DFT results

At the r²SCAN+U level, the (0 0 1) surface plane of Co2 K6 O7 (P2<sub>1</sub>/c) (outermost layer O, subsurface K and CoO, from the bulk band edges) shows a CBM depth below vacuum of 2.3 eV.
According to HSE06 hybrid DFT, N on O's site next to a vacancy of O in InGaZnO4 (P2/m) (an ordered alloy) (remark: the host may rearrange around N_O–v_O(+4); N_O–v_O(+4) may not be converged; the host may rearrange around N_O(+2)) has an E<sub>bind</sub> (positive if bound) for (N<sub>O</sub>–Va<sub>O</sub>)<sup>••••</sup> from N<sub>O</sub><sup>••</sup> + Va<sub>O</sub><sup>••</sup> of -0.29 eV.
At the r²SCAN with HSE06 band edges level, antisite fluorine on the sulfur sublattice (F<sub>S</sub>) in Cu1 F1 S1 Sr1 (P4/nmm) shows a full width at half maximum of the emission band at room temperature for hole capture at charge 0 of 0.54 eV.
According to r²SCAN+U, the (1 3 0) surface plane of sodium iron trifluoride (Cmcm) (outermost layer NaF, subsurface 2 F) has an out-of-plane displacement of outer fluorine atoms (positive away from the slab centre) of 0.21 angstrom and an out-of-plane displacement of outer sodium atoms (positive away from the slab centre) of -0.11 angstrom.